- Al substituting for Si at the Σ9 (221)[1-10] symmetric tilt grain boundary in fluorite CoSi2, substitutional at a Si site 2.0 Å from the GB plane, one solute per 1.27 nm²: r²SCAN (remark: not checked against measurements) E_seg relative to a substitutional site in bulk CoSi₂ (negative if bound) 0.11 eV
- P substituting for Co at the coincidence interface of Si-terminated CoSi2(111) with N-terminated WC-type TaN(0001), substituting for Co 1.9 Å from the interface plane, one solute atom per 0.86 nm², matched at 7:12 surface cells, rotated by 10.9°, TaN strained by -2.2% and -2.2%: r²SCAN (remark: not checked against measurements; an idealized interface, with no sites tried inside the TaN; a lower structure may exist; the clean interface may be only metastable) E_seg relative to a substitutional site in bulk CoSi₂ (negative if bound) -0.32 eV